Computed values

Ga2O3 in the amorphous state, O atom (bonded to 3 Ga; 2.43 Å from the defect) at an O vacancy holding two H (charge +2; as one H on metal and a hydroxyl; the missing O was bonded to 4 Ga; nearest metals Ga at 1.8 Å, Ga at 2.1 Å, Ga at 2.2 Å, Ga at 2.4 Å and Ga at 3.3 Å) by LAK on r2SCAN geometries (remark: such values missed their lab check; a learned potential made the glass) → electric quadrupole coupling constant C_Q of the O-17 nucleus 4.07 MHz